{"compound": "Al on Zn's site near the interface of amorphous Al2O3 on amorphous InGaZn4O7", "system": "2.4 Å into the amorphous InGaZn4O7 from interface 2, at a site bonded to 4 O", "method": "HISS", "remark": "one site in one model; shallow levels aren't counted", "lowest-formation-energy charge state across the whole amorphous InGaZn₄O₇ band gap [e]": 1}